SiOCH, modeled as methylated amorphous SiO2 with 2.8 Si-CH3 and 1.4 OH per nm², reaction O-H* + CoCp2 → O-Co(C5H5)* + CpH (CoCp2 = bis(cyclopentadienyl)cobalt) at a full inhibitor layer of acetic acid (bound by AcOH + OH* → C2H3O2* + H2O; 0.7 per nm²), 1.45 nm² periodic slab, gas held at 10 Pa by transition-state theory on rev-vdW-DF2//r2SCAN+rVV10 (remark: not checked against measurements; one patch of a glass that a learned potential made; the slab may have a lower form; with estimated vibrations) → Arrhenius desorption energy E_des of the gaseous product, T = 250 °C 1.05 eV, log10 k_des (k_des in s⁻¹) for the gaseous product at 250 °C 9.1